Simulation summary

HSE12 gives the (11-20) surface of RbCaCO3F (P-6m2) (7.7 Å film) an ionization energy of 7.00 eV.
optB88-vdW predicts that BaPtBi (P6̄m2, #187) has a density of states within about 0.4 eV of the Fermi level of 0.679 states/eV per atom.
r²SCAN predicts that Pd₃PtGe₂(001) surface (C2/c, #15) (slab thickness = 3.8 Å) has a work function of 4.75 eV.
r²SCAN gives a (10-11) film of MgAg3Ga3 (about 13 Å thick (on the ordered crystal's own axes), with Cu for the outermost Ag) (remark: doubtful) a density of states within about 0.2 eV of the Fermi level of 0.268 states/eV per atom.